Calculated properties

| formula | symmetry | system | method | remark | result |
|---|---|---|---|---|---|
| AgAsO5Sn | C2/c | Sn on the Ag site (Sn_Ag), assuming phase equilibrium with the bulk decomposition products | r2SCAN with HSE06 band edges | further charges may be stable | charge-state +1 formation energy (E_F at the VB maximum) 0.74 eV; charge-state 0 formation energy (E_F at the VB maximum) 2.99 eV |
| F2La2NiO3 | Cccm | neutral Ni vacancy (V_Ni), Ni-rich limit | r2SCAN+U | - | E_form 2.97 eV |
| O6SbSr2Y | R-3 | (10-14) surface, O termination above O and Sr2YSbO2, from the bulk band edges | DFT-HSE06 | - | valence band maximum below the vacuum level 7.25 eV |
| InGaZnO4 | P2/m | Hf on In's site next to Hf on In's site, an ordered alloy | DFT-HSE06 | shallow levels aren't counted | lowest-energy charge state throughout the bandgap 2 e |